DFT results

Within r2SCAN meta-GGA, LiLa₂NbO₆ (lithium lanthanum niobium oxide) (#14) is found to have an E_form of -3.32 eV/atom.